Computed values

Sr2CaLaIr in P4/mmm
functional: vdW-DF-C09
density of states within about 0.4 eV of the Fermi level: 0.725 states/eV per atom

Hf$_2$ZnSi(010) surface in P2$_1$/m, 9.2 Å slab
functional: PBEsol
surface energy: 2.27 J/m2

TiNbPdZn in P4mm, (110) surface, 4.0 Å film
functional: PBEsol
remark: doubtful
density of states within about 0.2 eV of the Fermi level: 0.962 states/eV per atom

HfTiN(001) surface in C2/m, 9.7 Å slab
functional: r²SCAN
mean distance to the nearest neighbour: 2.119 Å
distance between the film's outermost nuclei: 7.478 Å
shortest distance between two atoms: 2.050 Å

FeIr2 in C2/m
functional: r²SCAN
remark: not the ground state
density of states within about 0.2 eV of the Fermi level: 0.907 states/eV per atom
spin polarisation near the Fermi level: 7.65 %
largest spin moment on one atom: 3.174 μB

KHgTlTe(110) surface in F$\bar{4}$3m, 8.5 Å slab
functional: HSE06
remark: doubtful: the cells may differ in a second way, such as a distortion that only some of them made, so their differences needn't come from the stated change
computed band gap: 1.35 eV

WFePd$_6$ in P4/mmm, neutral vacant Pd site (next to 4 Fe and 8 Pd), relative to the pure elements, supercell of 32 atoms
functional: vdW-DF2
remark: doubtful: it includes the strain energy of another functional's geometry
formation energy: 0.52 eV

PbCdBr$_2$I$_2$ in C2/m, two-dimensional (2D) nanosheet, layer count 3
functional: HSE06+D3(BJ)
remark: doubtful
hole mass (harmonic mean over directions): 0.700 m_e

TiMoCoAl in F$\bar{4}$3m, W on the Mo site, 1 out of 8
functional: r²SCAN
density of states within about 0.4 eV of the Fermi level: 0.584 states/eV per atom
spin polarisation near the Fermi level: 9.35 %
net spin moment of the cell: 31.05 μB
largest spin moment on one atom: 1.848 μB

Cr$_2$GaSe$_4$ in Fd$\bar{3}$m, neutral antisite Ga on the Se sublattice, calculated in a cell of 28 atoms
functional: vdW-DF2
density of states within about 0.4 eV of the Fermi level: 0.433 states/eV per atom
spin polarisation near the Fermi level: 12.67 %
net spin moment of the cell: 26.25 μB
largest spin moment on one atom: 3.175 μB

La$_2$Au(001) surface in Pnma, 4.7 Å slab
functional: HSE03
density of states within about 0.2 eV of the Fermi level: 1.460 states/eV per atom

TaWSe2Te2 in P3m1, As substituting for Se (site 2 of 4), 1 in 12
functional: TM
density of states within about 0.4 eV of the Fermi level: 0.411 states/eV per atom

MgPd$_2$Ga in P4/mmm, neutral antisite Mg on the Pd sublattice, calculated in a cell of 32 atoms
functional: r²SCAN
density of states within about 0.4 eV of the Fermi level: 0.360 states/eV per atom

MgCu$_2$Se$_2$, (11$\bar{2}$0)-cut slab, film thickness ~8 Å, plane indexed on the ordered lattice, S replacing the outermost Se atoms
functional: PBEsol
electron affinity: 4.00 eV

Nb$_3$AlC$_2$N$_2$ in P3m1, neutral vacant Nb site (next to 4 C), calculated in a cell of 32 atoms
functional: PBEsol
density of states within about 0.4 eV of the Fermi level: 0.425 states/eV per atom

Ag6TeO6 in R-3
functional: PBEsol
remark: doubtful
computed widest gap near the Fermi level: 0.289 eV

BaSrGa$_4$Te$_8$ in C222
functional: MACE-MPA-0 (machine-learned potential)
bulk modulus: 22 GPa

Zr2CuAs4 in P-4m2, Sn substituting for As (site 1 of 3), 1 in 16
functional: vdW-DF3-opt1
density of states within about 0.4 eV of the Fermi level: 0.269 states/eV per atom

Ti2Zn5Si in Pbam, (100) surface, 8.2 Å film
functional: PBEsol
density of states within about 0.2 eV of the Fermi level: 0.664 states/eV per atom

Ti3Ni13 in P-6m2, Fe substituting for Ni (next to 8 Ni and 4 Ti), 1 in 39
functional: PBEsol
substitution energy: 0.69 eV

KAgF$_6$ in R$\bar{3}$m
functional: HSE06
volume: 15.8 Å³/atom

Nb$_7$AlB$_6$ in P$\bar{1}$, far configuration
functional: HSE06
density of states within about 0.4 eV of the Fermi level: 0.209 states/eV per atom

CdZn5S6 in Cm, neutral Zn vacancy (site 4 of 5), 24-atom cell, from the pure elements
functional: vdW-DF-C09
remark: doubtful: it includes the strain energy of another functional's geometry
formation energy: 4.13 eV

Ti$_2$IrSi$_2$(100) surface in P4/mbm, 9.1 Å slab
functional: N12
work function: 3.91 eV

SnZnSeTe in P6$_3$mc
functional: r2SCAN+rVV10
volume: 29.7 Å³/atom

CrMnRu2 in C2/m
functional: LDA
density of states within about 0.4 eV of the Fermi level: 1.372 states/eV per atom
spin polarisation near the Fermi level: 39.73 %
largest spin moment on one atom: 2.779 μB

SrMg$_4$(101) surface in I4/m, 12.8 Å slab
functional: vdW-DF3-opt2
density of states within about 0.2 eV of the Fermi level: 0.614 states/eV per atom

Nb$_2$WAlC$_2$ in P3m1, neutral vacant Nb site (site 4 of 4), calculated in a cell of 48 atoms
functional: TM
density of states within about 0.4 eV of the Fermi level: 0.397 states/eV per atom

PdNiIn$_3$(11$\bar{2}$0) surface in P$\bar{3}$m1, 8.9 Å slab
functional: HSE06
work function: 4.35 eV

BaNiCu$_2$ in R$\bar{3}$m
functional: HISS
computed band gap: 0.00 eV

TaNb4VN6 in R3
functional: r2SCAN+rVV10
density of states within about 0.4 eV of the Fermi level: 0.209 states/eV per atom

Mg$_2$Rh$_3$Ge$_2$ in R$\bar{3}$m, neutral antisite Mg on the Ge sublattice, relative to the pure elements, supercell of 28 atoms
functional: r²SCAN
formation energy: 0.61 eV